Computed values

Crystal & Case & Functional & Remark & Gibbs free energy of the product complex relative to the separated reactants at 25 °C [kJ mol⁻¹] \\
\hline
scission of the Si-N bond of Si(NH2)3-N(SiH3)2 (a Si3N4 model cluster) by NH2O⁻ in aqueous solution & 3 added explicit waters, c(etchant) = 1 mol/L, along the associative path & PBE0-D3(BJ)/SMD//B3LYP-D4 & this method missed its lab check & -7.7 \\
Si-N bond-breaking step in wet etching of SiCN (modeled by the SiF3-N(CH3)2 cluster) by liquid water & in neat water with 3 additional explicit waters, associative route & LC-ωPBE-D3(BJ)/SMD//B3LYP-D4 & this method missed its lab check & -103.2 \\
H3PO4-assisted H2O cleavage in water of the Si-O bond of the SiGe-oxide cluster model SiF3-OGe(OH)3 & 3 added explicit waters, c(etchant) = 1 mol/L, along the associative path & ωB97M-V/SMD//B3LYP-D4 & this method missed its lab check & 26.6 \\
aqueous Si-Ge scission with HF2⁻ as the etching species (Si(GeH3)(OH)2-GeH3 cluster for SiGe) & cluster-continuum, 1 added explicit waters, etchant at 1 M, addition–elimination via an adduct & ωB97M-V/C-PCM//B3LYP-D4 & this method missed its lab check; with so few waters the separated reactants lie too high, so the etchant seems too reactive & -86.6 \\
Ge-O bond breaking by acid hydrolysis (H3O⁺, aqueous) in the Ge(OH)-OGeOH cluster model of GeO & 3 added explicit waters, c(etchant) = 1 mol/L, along the associative path & r²SCAN-D4/SMD//B3LYP-D4 & this method missed its lab check & -8.8 \\
the aqueous cleavage of the Ge-O bond of Ge(OH)3-OSiH3 (a cluster model of SiGe's oxide) by water & 6 further explicit waters, in pure water, associative path & r²SCAN-D4/SMD//B3LYP-D4 & this method missed its lab check & 11.1 \\
aqueous Si-Ge scission with OH⁻ as the etching species (Si(GeH3)(OH)2-GeH3 cluster for SiGe) & cluster-continuum, 1 added explicit waters, etchant at 1 M, addition–elimination via an adduct & r²SCAN-D4/SMD//B3LYP-D4 & this method missed its lab check; with so few waters the separated reactants lie too high, so the etchant seems too reactive & -120.4 \\
Si–Si bond cleavage in the silicon cluster model Si(OH)3-Si(OH)3 by OH⁻ in aqueous solution & 3 added explicit waters, c(etchant) = 1 mol/L, along the associative path & ωB97M-V/C-PCM//B3LYP-D4 & this method missed its lab check & -171.7 \\
Si-Si bond cleavage in Si(SiH3)2(OH)-SiH3 (a cluster model of silicon) by OH⁻ in aqueous solution & no further explicit waters, etchant at 1 mol/L, associative path & ωB97M-V/SMD//B3LYP-D4 & this method missed its lab check; with so few waters the separated reactants lie too high, so the etchant seems too reactive & -127.4 \\
aqueous reaction of H3PO4 plus H3O⁺ with Si(OH)3-OB(OH)2 (a cluster representing borosilicate glass) that breaks the Si-O bond & associative mechanism, 3 additional explicit waters, preformed etchant complex at 1 mol/L & ωB97M-V/SMD//B3LYP-D4 & this method missed its lab check & 25.1 \\
Si-O bond-breaking step in wet etching of SiO2 (modeled by the Si(OH)2F-OSiH3 cluster) by liquid water & in neat water with 2 additional explicit waters, associative route & r²SCAN-D4/SMD//B3LYP-D4 & this method missed its lab check & 16.1 \\
the aqueous cleavage of the Si-H bond of SiH(NH2)2-H (a cluster model of hydrogen-rich nitride or polysilazane) by HF & 3 further explicit waters, etchant at 1 mol/L, associative path & PBE0-D3(BJ)/SMD//B3LYP-D4 & this method missed its lab check & -142.4 \\
scission of the Si-N bond of Si(NH2)(OH)2-NHSiH3 (a Si3N4 model cluster) by H2F3⁻ in aqueous solution & 3 added explicit waters, c(etchant) = 1 mol/L, along the associative path & r²SCAN-D4/SMD//B3LYP-D4 & this method missed its lab check & -85.5 \\
combined attack of HF(aq) and H3O⁺(aq) that cleaves the Si–N bond in silicon nitride modeled as the cluster Si(OH)3-NHSi(NH2)3 & associative mechanism, 3 additional explicit waters, preformed etchant complex at 1 mol/L & ωB97M-V/C-PCM//B3LYP-D4 & this method missed its lab check & -105.0 \\
the aqueous cleavage of the Si-Ge bond of Si(GeH3)3-GeH3 (a cluster model of SiGe) by F⁻ with NH4⁺ & 3 further explicit waters, etchant at 1 mol/L, its parts already together, associative path & ωB97M-V/C-PCM//B3LYP-D4 & this method missed its lab check & 8.1 \\
Si–O bond-breaking reaction of HF with the gallium silicate cluster Si(OH)3-OGa(OH)2(H2O) in water & 3 added explicit waters, c(etchant) = 1 mol/L, along the associative path & ωB97M-V/SMD//B3LYP-D4 & this method missed its lab check; includes the metal's uptake of water; the metal may hold too few waters; forms with a further bridge, which can be much lower, were left out & -11.4 \\
the aqueous cleavage of the Si-N bond of Si(NH2)(OH)2-NHSiH3 (a cluster model of silicon nitride) by HO2⁻ (keeping its O-O bond) & 3 further explicit waters, etchant at 1 mol/L, associative path & PBE0-D3(BJ)/SMD//B3LYP-D4 & this method missed its lab check & -23.7 \\
hydrolytic cleavage of the silicon–oxygen bond of the SiO2 model compound Si(OSiH3)3-OH facilitated by aqueous NH3 & 3 added explicit waters, c(etchant) = 1 mol/L, along the associative path & LC-ωPBE-D3(BJ)/SMD//B3LYP-D4 & this method missed its lab check & 12.0 \\
the aqueous cleavage of the Zr-O bond of Zr(OH)3-OZr(OH)3 (a cluster model of ZrO2) by HF & no further explicit waters, etchant at 1 mol/L, a path on which the metal first binds the new group & LC-ωPBE-D3(BJ)/SMD//B3LYP-D4 & this method missed its lab check; includes the metal's uptake of water; the metal may hold too few waters; forms with a further bridge, which can be much lower, were left out & -24.1 \\
aqueous In(OH)2(H2O)-NHIn(OH)2(H2O) + HF + H3O⁺ reaction (In–N cleavage, InN cluster model) & with 3 extra waters treated explicitly, 1 mol L⁻¹ preassembled etchant, metal first coordinates the incoming group & LC-ωPBE-D3(BJ)/SMD//B3LYP-D4 & this method missed its lab check; includes the metal's uptake of water; the metal may hold too few waters; forms with a further bridge, which can be much lower, were left out & -145.4 \\
Si-O bond breaking by HF(aq) in SiO2 modeled as a Si(OH)2F-OSi(OH)3 cluster & 4 added explicit waters, c(etchant) = 1 mol/L, along the associative path & ωB97M-V/C-PCM//B3LYP-D4 & this method missed its lab check & 11.2 \\
aqueous Ga-O scission with HF2⁻ as the etching species (Ga(OH)2(H2O)-OGa(OH)2(H2O) cluster for Ga2O3) & microsolvated by 3 extra waters, 1 mol/L etchant, metal binds the entering ligand first & r²SCAN-D4/SMD//B3LYP-D4 & this method missed its lab check; includes the metal's uptake of water; the metal may hold too few waters; forms with a further bridge, which can be much lower, were left out & -34.9 \\
Si-O bond breaking by acid hydrolysis (H3O⁺, aqueous) in the SiF3-OSi(OH)3 cluster model of SiO2 & cluster-continuum, 1 added explicit waters, etchant at 1 M, addition–elimination via an adduct & DLPNO-CCSD(T)/CBS//B3LYP-D4 plus ωB97M-V/SMD solvation & this method missed its lab check; with so few waters the separated reactants lie too high, so the etchant seems too reactive & 54.4 \\
the aqueous cleavage of the Ge-O bond of Ge(OH)3-OSiH3 (a cluster model of SiGe's oxide) by H3PO4 & 4 further explicit waters, etchant at 1 mol/L, associative path & LC-ωPBE-D3(BJ)/SMD//B3LYP-D4 & this method missed its lab check & 19.4 \\